First-principles data

formula  space group  case  method  remark  result
InBAs2  R3m, No. 160  -  r²SCAN  -  lattice constant a 3.841 Å; lattice constant c 38.98 Å; density 5.511 g/cm³; mean distance to the nearest neighbour 2.264 Å
ordered Ga0.875Al0.125Te0.25Se0.75  P3m1, No. 156  uniaxial strain ε = -2% along [1-100]  rev-vdW-DF2  -  volume 26.0 Å³/atom
LaFe2Ga  P6_3/mmc, No. 194  -  MGGAC  -  density of states within about 0.2 eV of the Fermi level 0.764 states/eV per atom; spin polarisation near the Fermi level -4.03 %; largest spin moment on one atom 2.335 μB
Pt4Al5Ge  Cmmm, No. 65  -  LAK  doubtful: it includes the strain energy of another functional's geometry  energy of formation -0.68 eV/atom
CTe2  Cmce, No. 64  3 GPa  vdW-DF-C09  -  volume 25.0 Å³/atom
RuNiCu  Imm2, No. 44  2.5 GPa  r²SCAN  -  longest distance from Ni to its first shell of neighbours 2.616 Å; change in volume -1.056 %
Ni4Sn  R-3m, No. 166  -  DFT-LDA  -  calculated band gap 0.00 eV
Cs4RbKAs2  P-6m2  -  DFT-LDA  doubtful: the gap is so narrow that the bands may be crossed or inverted  calculated band gap 0.07 eV
W4Mo3  I4/mmm  -1% uniaxial strain along [110]  r²SCAN  -  mean transverse strain 0.305 %
NbIr2  P6/mmm  -  BLYP  without LO-TO splitting  top optical phonon 179 cm-1
CaYSe2  P4/mmm  -  SevenNet-l3i5 (machine-learned potential)  -  bulk modulus 58 GPa
Mn2Co3Ge  P-3m1, No. 164  -  PBEsol+SOC  -  net moment 1.50 μB/atom